Simulation summary

[rSCAN] YGa₂ in P6/mmm: density of states within about 0.2 eV of the Fermi energy = 0.361 states/eV per atom, average band velocity magnitude at EF = 6.937 10⁵ m/s
[vdW-DF2] rhombohedral perovskite BiAlO₃, -1.2% uniaxial deformation along [0001]: direction-averaged hole mass mh (harmonic mean) = 1.397 m_e